crystal & space group & system & method & theoretical direct gap Eg,dir [eV] \\
\hline
C6H12N3OP & No. 160 & at 2 GPa & r2SCAN+D3(BJ) & 4.570 \\